ferroelectric lithium metatantalate (space group R3c, rhombohedral), under biaxial strain of +2.4% in the (0001) plane / r²SCAN (remark: without LO-TO splitting) / ω$_{max}$(Γ): 910 cm^-1
dilithium manganese silicate (space group Fmm2, orthorhombic), under biaxial strain of +1% in the (100) plane, other dimensions fixed / GGA-PBE / net magnetization: 0.00 μ_B/atom